formula	symmetry	system	method	remark	result
amorphous In-Ga-Zn oxide (In:Ga:Zn = 1:3:6)	-	Ga atom (neighbours O at 1.84, 1.88 and 1.93 Å; H at 1.56 Å; nearest metal Zn at 3.02 Å; 1.56 Å from the defect) at an O vacancy holding one H (charge -1; as H on metal; the missing O was bonded to 2 Ga and 2 Zn; nearest metals Ga at 1.8 Å, Ga at 2.2 Å, Zn at 2.4 Å, Zn at 2.6 Å and Zn at 2.9 Å)	r2SCAN ΔSCF	not checked against measurements; a learned potential made the glass; metals trap two of the electrons, and in HSE06 such forms are almost never as stable as charge +1; without the cell's charged background, about 0.2 eV higher per unit of positive charge	core-level Ga 2p binding-energy shift (relative to its element's mean in the defect-free film) 0.22 eV
low-density a-InGaZnO4 (ρ = 5.53 g/cm³)	-	In atom (bonded to 5 O at 2.06 to 2.32 Å), pristine structure from quench run 1	HSE06 on r2SCAN geometries	such values missed their lab check, which had only other elements; a learned potential made the glass	quadrupole coupling C_Q of ¹¹⁵In -320 MHz
V_O defect in amorphous In-Ga-Zn oxide, In/Ga/Zn = 2/1/1	-	EF at the CBM, referenced to ½O2	HSE06 (relaxed in HSE06)	a learned potential made the glass; not checked against measurements	standard deviation over sites of the formation energy (charge +2) 0.71 eV
gas-phase reaction Hf(MeCp)(OiPr)3 → Hf(MeCp)H(OiPr)2 + Me2CO	-	-	transition-state theory on ωB97M(2)//PBE0-D3(BJ)	not checked against measurements; the saddle lies below the separated products	log10 of the high-pressure rate constant in s⁻¹ (200 °C) -9.0; log10 of the high-pressure rate constant in s⁻¹ (300 °C) -5.2; log10 of the high-pressure rate constant in s⁻¹ (400 °C) -2.5
α-Al2O3	R-3c	complex of a substitutional carbon impurity at the aluminum site and a substitutional germanium impurity at the aluminum site, charge state +2, C3 symmetry	PBEsol at r2SCAN's lattice	-	mean distance from C to 3 O neighbours (for the defect's C) 1.303 Å
reaction chain-C6* → 2 CCC* on Si-terminated IrSi(011) (axes b < a < c)	-	chain-C6: a chain of bare carbon atoms	harmonic transition-state theory on rev-vdW-DF2	this method missed its lab check on barriers	log10 of the forward rate constant in s⁻¹ (200 °C) 1.1; log10 of the forward rate constant in s⁻¹ (300 °C) 3.0; log10 of the forward rate constant in s⁻¹ (400 °C) 4.4; log10 of the backward rate constant in s⁻¹ (300 °C, per site at unit coverages) 9.0
gas-phase dissociative electron attachment e⁻ + SiCl(OEt) → SiCl⁻ + OEt	-	-	CCSD(T)//ωB97X-D3(BJ)	not checked against measurements; a structure keeps a stray imaginary mode	thermochemical threshold energy at 0 K 3.62 eV
Sn replacing In, plus added H, near the interface of an amorphous HfO2 layer on amorphous In2O3	-	in the amorphous In2O3, 3.0 Å away from interface 1	DFT-HSE06	one site in one model; one charge is only metastable; the glass itself may hold the carrier; includes a wider rearrangement of the stack; this method missed its lab check	transition level above valence band of amorphous In2O3 (+4/+3) 2.07 eV
H-terminated Si0.5Ge0.5(100)-(2×1) (one H per dimer atom)	-	band of the antisymmetric C-H stretch of CH3 bonded to N (the lower in wavenumber of 2 such; 9 modes per cell) at the reacting site after the step Si-H* + Hf(NMe2)4 → Si-Hf(NMe2)3* + HNMe2, cell area 1.2 nm²	DFT-PBEsol	one random arrangement of the alloy; the product may have lower forms	mean length of the stretching bonds 1.112 Å
Bi at the Cu(111)/β-Si3N4(0001) coincidence interface	-	substituting on the most open Cu site, one solute atom per 0.50 nm², matched at 9:1 surface cells, rotated by 0°, Si3N4 strained by -0.3% and -0.3%	DFT-r2SCAN	not checked against measurements; an idealized interface, with no sites tried inside the Si3N4	segregation energy from a substitutional site in bulk Cu (negative if bound) -0.95 eV
beta-Ga2O3	C2/m	Ag on Ga's site, in its lowest form at each charge	DFT-r2SCAN	the supercell may bias an open shell's anisotropy; not checked against measurements	slope of the formation energy with tensile biaxial strain in the (001) plane (charge 0) -122 meV/%; slope of the formation energy with tensile strain under uniaxial stress along [100] (charge 0) -22 meV/%
Y2Zn17	R-3m	DFT-r2SCAN optimised crystal structure	LAK + Boltzmann transport with a constant mean free path	the same calculation in r2SCAN missed its lab check; the mean Hall coefficient's sign depends on the scattering that is assumed; may not be converged	ordinary weak-field Hall coefficient at 295 K (negative if electron-like) (field along a) 0.676 ×10⁻¹⁰ m³/C; ordinary weak-field Hall coefficient at 295 K (negative if electron-like) (field along c) 2.18 ×10⁻¹⁰ m³/C; ordinary weak-field Hall coefficient at 295 K (negative if electron-like) (averaged over directions) 1.18 ×10⁻¹⁰ m³/C
the reaction N2* → 2 N* on Si-terminated tetragonal MoSi2(112)	-	-	harmonic transition-state theory on optB88-vdW//rev-vdW-DF2	the same calculation in rev-vdW-DF2 missed its lab check on barriers; the surface itself rearranges	log10 of the forward rate constant in s⁻¹ (200 °C) -1.4; log10 of the forward rate constant in s⁻¹ (300 °C) 0.4; log10 of the forward rate constant in s⁻¹ (400 °C) 1.7; log10 of the backward rate constant in s⁻¹ (300 °C, per site at unit coverages) -11.8; log10 of the reaction probability per collision from the gas (300 °C) -11.5
Ru	P6_3/mmc	sulfur interstitial at an ⟨a⟩ edge dislocation with {10-10} glide plane, b = 1/3⟨11-20⟩, line direction [0001], slip plane (1-100), one defect per 8.5 Å of dislocation line	DFT-PBEsol	the same calculation in r2SCAN missed its lab check in other metals	binding energy to the dislocation (positive if they attract) 5.03 eV
Sn4P3	R-3m	DFT-r2SCAN optimised crystal structure	DFT-PBEsol	-	ballistic conductance per area (across the (0001) plane) 0.288 ×10¹⁵ S/m²; ballistic conductance per area (across the (10-10) plane) 0.428 ×10¹⁵ S/m²; ballistic conductance per area (across the (11-20) plane) 0.439 ×10¹⁵ S/m²; ballistic conductance per area (across the (10-11) plane) 0.425 ×10¹⁵ S/m²
the gas-phase ion-pair formation e⁻ + MnCp(OH) → Mn(OH)⁺ + Cp⁻ + e⁻	-	-	ωB97M-V//ωB97X-D3(BJ)	not checked against measurements	thermochemical threshold energy at 0 K 8.92 eV
gas-phase reaction AlOCl2⁻ → AlCl2 + O⁻	-	-	ωB97M-V//ωB97X-D3(BJ)	not checked against measurements	dissociation energy at 0 K 6.73 eV
dissociative attachment of a free electron to AsO2Cl (gas phase, products AsO2⁻ and Cl)	-	-	PBE0-D3(BJ)//ωB97X-D3(BJ)	not checked against measurements	thermochemical threshold energy at 0 K -0.77 eV
4H-SiC	P63mc	Mn on Si's site, 4H polytype, charge 0, spin 3/2, on the hexagonal site of Si, about C3v symmetry, nucleus: Si with 4 C at 1.87 to 1.89 Å, 3.12 Å from the atom with the most spin, mean of 3 alike	DFT-HSE06	may be spin-contaminated	net spin on the atom (in its Voronoi cell) 0.021 electrons; net s spin on the atom (in its PAW sphere) 0.005 electrons; net p spin on the atom (in its PAW sphere) 0.009 electrons; net d spin on the atom (in its PAW sphere) 0.001 electrons
adsorbed CH3CH(CH3)NCHCH on Ni/Si-terminated NiSi(111)	-	-	rev-vdW-DF2	-	shortest bond from adsorbate C to surface Si 1.96 Å; shortest bond from adsorbate N to surface Si 1.83 Å; longest C-C bond length within the adsorbate 1.53 Å; longest C-N bond length within the adsorbate 1.50 Å
layered hexagonal (held flat) Al0.67Sc0.33N with B on 12.5% of the cation sites	-	stress-free, one quasi-random Al26Sc16B6N48 cell	DFT-PBEsol	the same calculation in HSE06 missed its lab check	calculated band gap (counting any defect levels) 1.62 eV
m-HfO2	-	carbon interstitial, spin-polarized, total moment 1 μB at charge state +3 and 0 μB at charge state +2, not the lowest-energy structure but a metastable one at charge state +3	DD-r2SCAN	one charge is never the lowest (negative U); such barriers missed their lab check, and real ones can be far lower	classical capture barrier from the configuration-coordinate curves (electron capture at charge +3) 1.92 eV; Marcus capture barrier (electron capture at charge +3) 2.30 eV
Pca2₁ HfO2 with 18.8% Sm on cation sites, compensated by vacancies on 4.69% of O sites	-	unstressed, disorder represented by a single Hf26Sm6O61 quasirandom cell	DFT-HSE06	not checked against measurements; the polar phase is strongly distorted; 4f levels left out	calculated band gap (counting any defect levels) 5.42 eV
the gas-phase dissociation Nb(OMe)⁻ → Nb⁻ + OCH3	-	-	ωB97M-V//ωB97X-D3(BJ)	not checked against measurements; an atom's spin-orbit lowering may be too small	dissociation energy at 0 K 4.14 eV